Simulation summary

formula; space group; system; theory; remark; result
gas-phase dissociative ionization of NbCl5(thf) forming the NbCl5⁺ ion and neutral tetrahydrofuran plus 2 e⁻; -; thf: tetrahydrofuran; PBE0-D3(BJ)//ωB97X-D3(BJ); not checked against measurements; thermochemical reaction threshold ΔE(0 K) 10.96 eV
amorphous InGaO_x (In/Ga = 1/1); -; "O atom (bonded to 1 In and 2 Ga; 3.01 Å from the defect) at an O vacancy (charge 0; the missing O was bonded to 1 In and 2 Ga; nearest metals Ga at 1.5 Å, Ga at 1.7 Å, In at 2.3 Å, In at 3.5 Å and In at 3.6 Å)"; r2SCAN; "not checked against measurements; a learned potential made the glass; with the core hole its sign may differ"; "initial-state O 1s core-level binding energy shift relative to the O average in the defect-free film 0.06 eV; initial-state O 1s core-level binding energy shift relative to the same atom in the defect-free structure -0.23 eV"
am-Ga2O3; -; "Ga atom (bonded to 5 O; 3.04 Å from the defect) at an O vacancy (charge +2; the missing O was bonded to 3 Ga; nearest metals Ga at 2.4 Å, Ga at 2.7 Å, Ga at 2.8 Å, Ga at 3.0 Å and Ga at 3.0 Å)"; r2SCAN; "such values missed their lab check; a learned potential made the glass"; "⁷¹Ga C_Q -17.8 MHz; quadrupolar asymmetry 0.40"
ZrHfO4; Pc, No. 7; Ga–vacancy defect pair (Ga_Hf–Vac_O), O site, CN = 2 Hf + 1 Zr, ⟨d⟩ = 2.11 Å, M = 0 μB (q = +1) and 1 μB (q = 0), metastable geometry for q = +1; DD-r²SCAN; "one charge is never the lowest (negative U); the host also self-traps holes; such values missed their lab check"; "vertical luminescence energy for valence-band hole capture, initial defect charge 0 2.94 eV; vertical photoionization energy for hole emission from charge state +1 5.67 eV"
amorphous multicomponent oxide with In, Ga and Zn cations in a mole ratio of 10:1:1; -; "In atom (bonded to 5 O; to 6 O without the defect; 3.59 Å from the defect) at interstitial H (charge -1; as H on metal; nearest metals In at 1.9 Å, In at 2.0 Å, Zn at 2.5 Å, In at 3.0 Å and In at 3.6 Å)"; r2SCAN; "not checked against measurements; a learned potential made the glass; usually not the lowest form at this charge; without the cell's charged background, about 0.2 eV higher per unit of positive charge; with the core hole its sign may differ"; "initial-state In 1s core-level binding energy shift relative to the In average in the defect-free film 0.48 eV; initial-state In 1s core-level binding energy shift relative to the same atom in the defect-free structure -0.12 eV"
the gas-phase protolysis Mo(CH2CHCH2)4 + HI → Mo(CH2CHCH2)3I + CH3CHCH2; -; -; PBE0-D3(BJ)//ωB97X-D3(BJ); the same calculation in ωB97M-V missed its lab check on activation energies; enthalpy of the singlet transition state for step 1 of 2 relative to the separated reactants at 298 K 34.0 kJ/mol
Al(C2H5)F2(ads) on RuAl(110) with Al/Ru termination; -; -; detailed balance with unit sticking on rev-vdW-DF2; this method missed its lab check on binding energies; "log10 of the rate constant for desorption in s⁻¹ at 200 °C -0.8; log10 of the rate constant for desorption in s⁻¹ at 300 °C 2.6; log10 of the rate constant for desorption in s⁻¹ at 400 °C 4.9"
WN; Pm-3m, No. 221; V_N–B complex, nearest neighbors of B: 6 W; r2SCAN; "not checked against measurements; a site further from the vacancy may bind it more"; "vacancy trapping energy of interstitial boron neglecting zero-point energy (positive when trapping is favorable) -0.04 eV; Eb of interstitial B to the vacancy (with ZPE, Eb > 0 for attraction) -0.04 eV"
an extra Mo atom in amorphous ZrO2; -; charge +1, Fermi level at mid-gap, mean over cells' lowest sites; r²SCAN+rVV10 on r²SCAN geometries; "not checked against measurements; a learned potential made the glass; charge or spin leaves the guest in some cells"; "solution energy referenced to bulk Mo 1.65 eV; solution energy referenced to the isolated Mo atom -4.34 eV"
the reaction MoCl5* + Si* → MoCl4* + SiCl* on Si-terminated Mo3Si(110) precovered with 8.9 Si per nm²; -; 1.35 nm² cell; rev-vdW-DF2; -; "breaking Mo-Cl bond distance at the TS 3.19 Å; Cl–Si distance in the transition state, forming bond 2.25 Å; magnitude of the imaginary vibrational wavenumber at the saddle point, slab kept rigid 28 cm-1; net QTAIM charge on the adsorbate in the transition state -0.73 e; zero-point energy correction to the forward activation energy -0.02 eV"
HfSiO4; I41/amd; Al on Si's site next to N on O's site, charge +1, spin 1/2, about C1 symmetry, nucleus: O with 1 Si at 1.60 Å and 2 Hf at 2.13 to 2.33 Å, 2.49 Å from the atom with the most spin; DD-PBE0 on HSE06 geometries; this charge is never the stable one; "isotropic hyperfine parameter a for ¹⁷O -9.10 MHz; uniaxial hyperfine constant b of the oxygen-17 nucleus (A∥ = a + 2b) -8.59 MHz; quadrupolar coupling constant χ of oxygen-17 -2.92 MHz; integrated spin magnetization in the atom's Voronoi volume 0.048 electrons"
AlF3; -; PKA on the Al sublattice, α-AlF3, 6 F neighbours, 176-atom supercell at 0 K, PKA direction [1 -0.14 -0.86 -0.18], 22° from the closest bond direction, impact parameter 0.5 Å with the F atom 4.1 Å ahead, single trajectory at E_PKA = 56.3 eV; PBEsol on r²SCAN geometries; not checked against measurements; maximum potential energy along the trajectory relative to the perfect crystal 34.69 eV
AlTi; P4/mmm, No. 123; suspended (111)-oriented film, 3.01 nm in thickness,, hkl in the 4-atom cell basis, number of atomic layers = 13; PBEsol on rescaled r²SCAN geometries; functionals differ widely on its moments; g(EF), electronic density of states per atom at the Fermi level 0.944 states/(eV atom)
product-side complex of the gas-phase protolysis PtF6 + HN(CH3)2 = Pt(N(CH3)2)F5 + HF; -; triplet spin state; ωB97X-D3(BJ); -; "H-F bond distance (bond that forms during the reaction) 0.95 Å; Mayer bond order of the H–F bond formed in the reaction 0.91"
wurtzite AlN; P63mc; Ge on Al's site next to O on N's site, charge -1, spin 1/2, about C1 symmetry, nucleus: N with 3 Al at 1.82 to 1.84 Å, 2.33 Å from the atom with the most spin; DD-PBE0 on HSE06 geometries; this charge is never the stable one; "¹⁴N Fermi contact hyperfine constant 60.3 MHz; axial part b of the ¹⁴N hyperfine interaction (A∥ = a_iso + 2b) 5.68 MHz; CQ(¹⁴N) 0.68 MHz; integrated spin magnetization in the atom's Voronoi volume 0.131 electrons"
hydroxylated m-HfO2(-111) surface (OH coverage: 2.3 nm⁻² terminal, 2.3 nm⁻² bridging); -; "band of the Hf-O stretch of OH bonded to two Hf (mixed with the antisymmetric W-F stretch of F bonded to Hf and W; antisymmetric Hf-O stretch of O bonded to three Hf and W; the lower in wavenumber of 2 such; one mode per cell) at the reacting site after the step O-H* + WF6 → O-WF5* + HF, cell covering 1.3 square nanometres"; r²SCAN+rVV10; "other bonds also changed, which the equation doesn't show; the product may have lower forms; less sure, as it couples to atoms that were held"; participation of the named motion in the band 45 %
Si0.5Ge0.5(100)-(2×1), with one H on each dimer atom; -; "surface Si atom (bonded to 3 Ge, and to Zr of the adsorbate; level with the adsorbate-free surface's top heavy atom) beside the adsorbed product of the step Si-H* + ZrCl4 → Si-ZrCl3* + HCl, coverage 0.82 per nm²"; r²SCAN on r²SCAN+rVV10 geometries; "one random arrangement of the alloy; the product may have lower forms"; "Bader charge on Si in the ground state -0.08 e; Si Bader charge (core-hole state, incl. hole charge) -0.81 e"
formation of CH3* and OH* from CH3OH* on ruthenium (0001) precovered with CO at an areal density of 9.8 × 10¹⁴ cm⁻²; -; 1.02 nm² of surface per periodic cell; RPBE//rev-vdW-DF2; the barrier may be too high, as the path starts above the reactants' lowest state; "ETS − EIS, with the adsorbed reactant as initial state 2.13 eV; reverse barrier referenced to the products adsorbed separately 2.07 eV; transition-state energy relative to the gas-phase reactant 2.21 eV; change in apparent activation energy relative to the clean surface, both measured from the gas phase 0.51 eV"
zinc-blende GaP; F-43m; Ta on Ga's site, net spin 0 μB at charge +2 and 1 μB at charge +1; HISS + one-dimensional multiphonon theory with HSE06 coupling; "other routes probably dominate; such values missed their lab check badly, and real capture can be far faster"; hole capture cross section by direct multiphonon emission at 300 K for the defect in charge state +1 7.6e-20 cm²
amorphous multicomponent oxide with In, Ga and Zn cations in a mole ratio of 1:4:1; -; "O atom (bonded to 3 Ga; 3.26 Å from the defect) at an O vacancy (charge +2; the missing O was bonded to 1 In, 1 Ga and 1 Zn; nearest metals Zn at 2.2 Å, In at 2.4 Å, Ga at 2.7 Å, Ga at 3.2 Å and Ga at 3.8 Å)"; r2SCAN; "such values missed their lab check; a learned potential made the glass"; "NQCC C_Q for ¹⁷O 4.42 MHz; quadrupolar asymmetry 0.50"
gas-phase dissociative ionization e⁻ + LaH(NMe2)2 → La(NMe2)2⁺ + H + 2 e⁻; -; -; r²SCAN-D4//ωB97X-D3(BJ); not checked against measurements; thermochemical reaction threshold ΔE(0 K) 7.41 eV
regular Si-Si bond + 2 H, near the SiO2/Si0.75Ge0.25(001) interface (Si0.75Ge0.25 strained to Si); -; d_int = 1.5 Å (in Si0.75Ge0.25, from interface #1); HISS; "one site in one model; includes a wider rearrangement of the stack; its depth differs with its charge; not checked against measurements"; passivation reaction energy relative to H2 molecules, with the Fermi level at Si0.75Ge0.25 midgap (negative if exothermic) 0.56 eV
p(2×2)-reconstructed Ge(100) slab (initially adsorbate-free, tilted dimers) with HF added at an areal density of 4.7 nm⁻²; -; recoil ejection of F from the surface, 1.28 nm² slab at 0 K, outermost F launched along the outward normal, 1 bond to substrate Ge; PBEsol on r²SCAN geometries; the same calculation in r2SCAN missed its lab check on differences between elements' cohesive energies; rigid dissociation energy for loss of neutral F (no atoms relaxed) 5.47 eV
product-side complex on the gas-phase ligand-exchange pathway from WF6 + In(CH3)3 to W(CH3)F5 + In(CH3)2F; -; singlet spin state; PBE0-D3(BJ)//ωB97X-D3(BJ); not checked against measurements; relative enthalpy at 298 K (vs. separated reactants) -72.3 kJ/mol
Mo; Im-3m; randomly placed Ag atoms on Mo sites, 6.0 per 100 lattice sites, atoms at rest, averaged over directions; LDA + Kubo-Greenwood on PBEsol geometries; -; "residual resistivity ρ0 36.9 μΩ-cm; concentration-normalised residual resistivity of the defects 6.1 μΩ cm per % of sites"
bixbyite In2O3; Ia-3, No. 206; Si–Zn defect pair (Si_In–Zn_In), charge +1, spin 1/2, on the In site with 6 O at a mean 2.19 Å and the In site with 6 O at a mean 2.19 Å, about C1 symmetry, nucleus: O with 1 Si at 1.65 Å and 1 In at 2.33 Å, 2.23 Å from the atom with the most spin; HSE06; a lower, rearranged state exists; atomic p spin population ρp (PAW sphere) 0.357 electrons
Si occupying one C site near the interface between (1-100)-oriented 4H-SiC and its SiO2 overlayer; -; z = 0.2 Å into a-SiO2 (z = 0 at interface 2), bonding neighbors: 1 O, 3 Si; HSE06; one site in one model; "net spin magnetic moment in charge state -2 0.00 μ_B; closest-neighbor bond length of the Si atom, to O, charge state -2 1.745 Å; IAO partial charge on Si (charge state -2) 0.08 e"
the gas-phase dissociative electron attachment e⁻ + CoCp(PMe3) → Co(PMe3) + Cp⁻; -; -; r²SCAN-D4//ωB97X-D3(BJ); "not checked against measurements; a ground state's spin is unsure"; thermochemical reaction threshold ΔE(0 K) 2.31 eV
bilayer of boron phosphide on MoSSe (S-Mo-Se from the bottom) in AbA Bc stacking; -; stacking listed bottom to top, anions in uppercase, layers strained to a common in-plane lattice constant; rev-vdW-DF2; "not checked against measurements; sensitive to the choice of valence shells"; vdW gap d_vdW (atomic plane to atomic plane) 3.348 Å
Cu(100) (clean surface); -; N atom (bonded to O, and to 4 Cu of the surface) of intact adsorbed NO, adsorbate coverage of 0.99 per nm²; RPBE ΔSCF on r²SCAN+rVV10 geometries; -; binding energy of the N 1s photoemission line (zero at the Fermi level, calibrated using one measured line) 399.22 eV
c-BAs; -; Be–vacancy defect pair (Be_B–Vac_B), lowest-energy configuration for each charge state; HSE06; "the spin is unsure; the pair may not be bound; not checked against measurements"; "V_rel (q = -2, EF = VBM) 1.7 Å³; defect relaxation volume in charge state -2 at EF = E_CBM 3.8 Å³; (dE_f/dε_∥)_min over orientations, (001) biaxial strain, tension positive, q = -2, EF = E_VBM -86 meV/%; biaxial strain coefficient of the defect formation energy ((001) plane, tensile positive), highest value over all orientations, charge state -2, Fermi energy at the valence-band edge 101 meV/%; strain derivative of the defect formation energy for uniaxial stress along [110] (tensile strain positive), charge state -2, EF at the VBM, minimum over defect orientations -87 meV/%; strain coefficient of the formation energy (tension positive) for uniaxial loading along [110] with free lateral relaxation, most positive over orientations, charge -2, Fermi level at EV 186 meV/%"
Si; -; Sn–F defect pair (Sn_Si–F_i), M_tot = 1 μ_B at q = 0, M_tot = 0 μ_B at q = -1, metastable state at q = 0; HSE06; "one charge is never the lowest (negative U); from an extrapolated curve; such barriers missed their lab check, and real ones can be far lower"; ΔEb for hole capture, q = -1 (classical, from potential energy curves along the configuration coordinate) 0.02 eV